DFT results

According to PBEsol+DMFT at 600 K, paramagnetic, CuSiO3 (Pmma) has a largest instantaneous local moment along one axis by DMFT of 0.94 μB and a paramagnet's largest lasting local moment along one axis by DMFT of 0.86 μB.